At the DFT (r2SCAN) level, Hf2Ga2Al in Fdd2 shows a density of 9.95 g/cm3, an E_hull (compound itself excluded from the hull) of -12 meV atom⁻¹, an E_coh per atom of 4.97 eV atom⁻¹ and a N(EF) of 0.48 per eV per atom. At the r²SCANh level, PbTi15O32 in P-4m2 shows a density of 4.29 g/cm3. At the r²SCAN+U+rVV10 level, CuFeO3 in R-3 shows a density of 5.74 g/cm3 and an E_hull (compound itself excluded from the hull) of 29 meV atom⁻¹. At the DFT (r2SCAN) level, TaMo5 in Cmmm shows a density of 11.45 g/cm3, an E_hull (compound itself excluded from the hull) of 7 meV atom⁻¹, an E_coh per atom of 6.11 eV atom⁻¹ and a N(EF) of 0.47 per eV per atom. According to DFT (r2SCAN), SrZr3O in Cmcm has a density of 5.15 g/cm3, an E_hull (compound itself excluded from the hull) of 257 meV atom⁻¹, an E_coh per atom of 5.30 eV atom⁻¹ and a N(EF) of 0.48 per eV per atom. According to DFT (r2SCAN), Ir7Sn in Fm-3m has a density of 20.56 g/cm3, an E_hull (compound itself excluded from the hull) of 74 meV atom⁻¹, an E_coh per atom of 6.63 eV atom⁻¹ and a N(EF) of 0.64 per eV per atom. At the r²SCAN+rVV10 level, Ce2Te5 in Cmcm shows a density of 6.96 g/cm3, an E_hull (compound itself excluded from the hull) of 4 meV atom⁻¹, an E_coh per atom of 4.35 eV atom⁻¹ and a N(EF) of 0.33 per eV per atom. At the DFT (r2SCAN) level, HfOsGe in P-62m shows a density of 15.00 g/cm3, an E_hull (compound itself excluded from the hull) of 26 meV atom⁻¹, an E_coh per atom of 6.76 eV atom⁻¹ and a N(EF) of 0.39 per eV per atom. At the DFT (r2SCAN) level, Hf2Al3C4 in P63/mmc shows a density of 7.66 g/cm3, an E_hull (compound itself excluded from the hull) of -1 meV atom⁻¹, an E_coh per atom of 6.64 eV atom⁻¹ and a N(EF) of 0.09 per eV per atom. According to r²SCAN+rVV10, Y3Cu3Sb4 in I-43d has a density of 7.23 g/cm3, an E_hull (compound itself excluded from the hull) of 3 meV atom⁻¹ and an E_coh per atom of 4.49 eV atom⁻¹. At the DFT (r2SCAN) level, Sc30Ta6N35S in Cm (no spin) shows a density of 6.05 g/cm3, an E_coh per atom of 6.76 eV atom⁻¹ and a N(EF) of 0.208 per eV per atom. According to DFT (r2SCAN), cadmium hafnate in R-3 has a density of 8.58 g/cm3, an E_hull (compound itself excluded from the hull) of 27 meV atom⁻¹ and an E_coh per atom of 5.96 eV atom⁻¹.